First-principles data

We ran PBEsol (partly with r²SCAN force constants) + T-matrix and Boltzmann transport on In on C's site in 4H-SiC in P63mc (4H polytype, hexagonal (h) C site, charge +1, 2 unpaired electrons, no free-carrier scattering, 1e20 defects/cm³, averaged over directions) (remark: the same calculation in r2SCAN missed its lab check on dopants that give free carriers; the defect's scattering is probably a little low; leaves out scattering by the defect's spin or reorientation; from a small supercell, whose images affect the defect strongly; sensitive to a small gap between the defect's levels) and found that its κ_L (300 K, boundary MFP 20 nm) is 21.8 W/m·K, its κ_L (300 K, boundary MFP 100 nm) is 41.7 W/m·K and its κ_L (300 K, boundary MFP 1000 nm) is 62.8 W/m·K.